First-principles data

WC predicts that β-silicon nitride ((10-10) in-plane biaxial strain of -2.25%) has a calculated energy gap of 4.23 eV. In experiments on unstrained Si3N4 (amorphous), the band gap is 5.0 eV (stoichiometric).

DFT (PBE) gives a sheet of In2Sb2S3Te3 (remark: doubtful) an electron affinity (EA) of 4.52 eV.

SCAN predicts that Ta2Si3C5 (space group P3m1) (remark: doubtful: it includes the strain energy of another functional's geometry) has a ΔH$_f$ of -0.10 eV/atom.

DFT (PBE) predicts that the platinum silicide Pt$_2$Si$_3$ (space group P6$_3$/mmc) ((0001) in-plane biaxial strain of +1.6%) has an atomic volume of 16.6 Å³/atom.

PBE+D3(BJ) gives Mg2SbI (space group R3m) a ΔH$_f$ of -0.49 eV/atom.

DFT-LDA gives InSc2GaN4 (space group I-4m2) a calculated energy gap of 1.52 eV.

DFT (PBE) predicts that the sodium molybdenum selenide NaMo$_3$Se$_3$ (space group P6$_3$/m) (under biaxial strain of -1.5% in the (11-20) plane, other dimensions fixed) has a mean nearest-neighbour distance of 2.722 angstrom, a minimum first-shell coordination distance d$_{min}$ of Na of 3.220 angstrom and a first-shell Na bond distance (max.) of 3.636 angstrom.

r2SCAN meta-GGA predicts that the copper zinc selenide CuZnSe$_2$ (space group R3m) ((0001) in-plane biaxial strain of -2%) has an atomic volume of 20.9 Å³/atom.